Computed values

Crystal & Symmetry & Case & Functional & Remark & Result \\
\hline
HfPdAgAl & F-43m & - & DFT (r2SCAN) & - & formation enthalpy -0.48 eV atom⁻¹ \\
Pb3SeTe2 & Pmmn & (010) surface, 9.5 Å film & hybrid DFT (HSE06) & - & calculated E$_{g}$^dir 1.338 eV \\
orthorhombic Mn$_{2}$ZrWO$_{8}$ & Cmmm & (010) surface plane, 10.5 Å thick film & DFT (r2SCAN) & not the ground state; doubtful & calculated E$_{g}$ 0.56 eV \\
tetragonal YAl$_{6}$ & P4/nbm & - & MGGAC & - & DOS within ~0.4 eV of E$_{F}$ 0.228 states/eV per atom \\